Task: estimate the r²SCAN ΔSCF result for an In atom (neighbours O at 2.05, 2.17, 2.19, 2.21 and 2.37 Å; H at 1.89 Å; nearest metal Ga at 3.11 Å; 1.89 Å from the defect) at an O vacancy holding two H (charge +2; as one H on metal and a hydroxyl; the missing O was bonded to 3 In and 1 Ga; nearest metals In at 2.1 Å, Ga at 2.1 Å, In at 2.4 Å, In at 2.6 Å and In at 3.3 Å) in amorphous In-Ga oxide (In:Ga = 2:1) (remark: not checked against measurements; a learned potential made the glass; without the cell's charged background, about 0.2 eV higher per unit of positive charge).
Answer: In 3d core-level binding energy shift relative to the In average in the defect-free film 0.14 eV

Task: estimate the ωB97M-V/SMD//B3LYP-D4 result for the Si-N bond-breaking reaction in wet etching of silicon nitride by aqueous H3PO4 plus H3O⁺ (cluster model SiF3-N(SiH3)2) (3 further explicit waters, etchant at 1 mol/L, its parts already together, associative path) (remark: this method missed its lab check).
Answer: E_elec(PC) rel. to isolated reactants -79.7 kJ mol⁻¹